Computed values

rev-vdW-DF2 predicts that the sublimation Sn3(Me)6S3(s) → Sn3(Me)6S3(g) (molecular crystal, space group P43212, 4 formula units per primitive cell) (remark: this method missed its lab check on differences between like compounds; probably too high, as the crystal has no thermal expansion or disorder) has a ΔS_subl (T = 298 K, P = 1 bar) of 239 J/(mol K).